When the Sr-Sn-Bi compound SrSnBi (Cmcm, no. 63) is calculated with r2SCAN+rVV10, the nearest-neighbour bond length d(Sn–Bi) is 2.94 angstrom and the nearest-neighbour bond length d(Sr–Bi) is 3.32 angstrom.
We ran r2SCAN+rVV10 on Ba2YInTe5 (Cmc21) and found that its nearest-neighbour bond length d(In–Te) is 2.73 angstrom, its nearest-neighbour bond length d(Y–Te) is 2.99 angstrom and its nearest-neighbour bond length d(Ba–Te) is 3.47 angstrom.
We ran DFT (r2SCAN) on the lanthanum nickel ruthenium oxide La2NiRuO6 (P2_1/c, no. 14) and found that its nearest-neighbour bond length d(Ru–O) is 2.00 angstrom, its nearest-neighbour bond length d(Ni–O) is 2.04 angstrom and its nearest-neighbour bond length d(La–O) is 2.39 angstrom.
We ran DFT (r2SCAN) on C15 Ir2Sc (Fd-3m, no. 227) and found that its distance between nearest iridium atoms is 2.60 angstrom and its nearest-neighbour bond length d(Sc–Ir) is 3.05 angstrom.